SCAN+rVV10 run on Pt2MoSiGe2 (Pmc2_1, orthorhombic), C(i)⁰ center, 24-atom cell, from the pure elements (remark: doubtful: it includes the strain energy of another functional's geometry) finished: formation energy = 2.2 eV
GGA-PBEsol run on In2TeS4 (I4/m, tetragonal), V(In)⁰ center, 28-atom cell, from the pure elements finished: formation energy = 3.6 eV
r2SCAN+SOC run on SnGa3Cu4La2 (P-4m2, tetragonal), Sn(Ga)⁰ center (4-fold site), 30-atom cell, from the pure elements (remark: doubtful: it includes the strain energy of another functional's geometry) finished: formation energy = 0.1 eV
OFR2 run on Al3InAs3Sb (Amm2, orthorhombic), Al(As)⁰ center (next to 3 Al and 1 In), 32-atom cell, from the pure elements (remark: doubtful: it includes the strain energy of another functional's geometry) finished: formation energy = 3.0 eV
r2SCAN meta-GGA run on Co2HfSc (P4/mmm, tetragonal), V(Hf)⁰ center, 32-atom cell, from the pure elements finished: formation energy = 4.4 eV
HSE06+D3(BJ) run on Bi2BaF12 (P-1, triclinic), V(F)⁰ center (site 5 of 6), 30-atom cell, from the pure elements (remark: doubtful: it includes the strain energy of another functional's geometry) finished: formation energy = 2.2 eV
PET-OMAD-S (machine-learned potential) run on La6AsP2Te3 (P-1, triclinic), P(i)⁰ center, 36-atom cell, from the pure elements finished: formation energy = 0.4 eV
HSE06 hybrid DFT run on ordered ZnS0.25Se0.75 (P3m1, trigonal), V(Se)⁰ center (site 3 of 3), 32-atom cell, from the pure elements finished: formation energy = 3.9 eV
HSE06 hybrid DFT run on Ru5Sc6Ge (Immm, orthorhombic), V(Sc)⁰ center (next to 2 Ge, 6 Ru and 6 Sc), 24-atom cell, from the pure elements (remark: doubtful: it includes the strain energy of another functional's geometry) finished: formation energy = 3.0 eV
r2SCAN meta-GGA run on C40 NbGe2, Ge(Nb)⁰ center, 27-atom cell, Ge-rich finished: formation energy = 3.1 eV
MACE-MPA-0 (machine-learned potential) run on CuCo8Hf3 (R3m, rhombohedral), Co(Hf)⁰ center (next to 12 Co, 3 Cu and 1 Hf), 36-atom cell, from the pure elements finished: formation energy = 2.2 eV
rVV10 run on Hf3VS8 (P2/m), neutral S vacancy (site 2 of 4), 24-atom cell, from the pure elements finished: formation energy = 3.9 eV
SOGGA11 run on V8Zn (I4/mmm), neutral V vacancy (next to 13 V and 1 Zn), 27-atom cell, Zn-rich (remark: doubtful: it includes the strain energy of another functional's geometry) finished: formation energy = 1.8 eV
r2SCAN meta-GGA run on ScYGe2 (Pmc2_1, orthorhombic), V(Ge)⁰ center (next to 2 Ge, 4 Sc and 3 Y), 32-atom cell, from the pure elements finished: formation energy = 2.3 eV
PET-OMat-S (machine-learned potential) run on AlCu2Mn Heusler alloy (Fm-3m, cubic), Al(Cu)⁰ center, 32-atom cell, from the pure elements finished: formation energy = 0.2 eV
N12 run on CuAg5Sc6 (Immm, orthorhombic), V(Sc)⁰ center (next to 6 Ag, 2 Cu and 6 Sc), 24-atom cell, from the pure elements (remark: doubtful: it includes the strain energy of another functional's geometry) finished: formation energy = 1.6 eV
GGA-PBEsol run on Sc4GeCBi (P21/m), neutral C vacancy, 28-atom cell, from the pure elements finished: formation energy = 2.0 eV
r2SCAN meta-GGA run on Zr3La4O12 (R-3, rhombohedral), La(Zr)⁰ center (site 2 of 2), 38-atom cell, from the pure elements finished: formation energy = 4.0 eV
DFT-LDA run on Ru3Pt4NiAl4 (Cm), neutral Al vacancy (next to 3 Al, 4 Pt and 3 Ru), 36-atom cell, from the pure elements (remark: doubtful: it includes the strain energy of another functional's geometry) finished: formation energy = 2.0 eV
HSE06 hybrid DFT run on AlRh4Ca2Si3 (P-4m2, tetragonal), V(Al)⁰ center, 40-atom cell, from the pure elements (remark: doubtful: it includes the strain energy of another functional's geometry) finished: formation energy = 1.6 eV
PET-OMat-S (machine-learned potential) run on GaIn5P2As4 (P3m1, trigonal), V(In)⁰ center (site 5 of 5), 48-atom cell, from the pure elements finished: formation energy = 2.8 eV
WC run on Al2HfSr3O9 (P-3m1, trigonal), V(Sr)⁰ center (site 1 of 2), 45-atom cell, from the pure elements (remark: doubtful: it includes the strain energy of another functional's geometry) finished: formation energy = 9.9 eV
HSE06 hybrid DFT run on SnAu2Ca5 (Fmmm, orthorhombic), Sn(Ca)⁰ center (site 1 of 3), 32-atom cell, from the pure elements (remark: doubtful: it includes the strain energy of another functional's geometry) finished: formation energy = 0.0 eV
r2SCAN meta-GGA run on ordered Hf0.75Ti0.25Ir3 (P4/mmm, tetragonal), V(Ir)⁰ center (site 1 of 5), 32-atom cell, from the pure elements (remark: doubtful) finished: formation energy = 3.0 eV
r2SCAN meta-GGA run on Mg3Pd4In2 (P-3m1), neutral Pd-on-In antisite, 36-atom cell, from the pure elements finished: formation energy = 0.6 eV
GGA-PBEsol run on Ti2LaBa2O7 (I4/mmm, tetragonal), H(i)⁰ center, 24-atom cell, from the pure elements finished: formation energy = 0.0 eV
PET-OMat-S (machine-learned potential) run on La2NiAg (P21/m), neutral Ag vacancy, 32-atom cell, from the pure elements finished: formation energy = 0.8 eV
r2SCAN meta-GGA run on Sn2Ge3C (Cm, monoclinic), V(C)⁰ center, 30-atom cell, from the pure elements finished: formation energy = -1.4 eV
DFT-LDA run on Zr4CO (Pnc2, orthorhombic), O(i)⁰ center, 24-atom cell, from the pure elements (remark: doubtful: it includes the strain energy of another functional's geometry) finished: formation energy = -6.1 eV
GGA-PBEsol run on VTi2ScO6 (R3, rhombohedral), v(Ti)⁰ center (site 2 of 2), 40-atom cell, from the pure elements finished: formation energy = 2.4 eV
r2SCAN+D3(BJ)-ATM run on SrCaGa4O8 (Imm2), neutral F interstitial, 28-atom cell, from the pure elements finished: formation energy = -1.2 eV
MS-PBEl run on Ti2Sn3SSe9 (P1), neutral Sn vacancy (site 2 of 3), 30-atom cell, from the pure elements (remark: doubtful: it includes the strain energy of another functional's geometry) finished: formation energy = 2.8 eV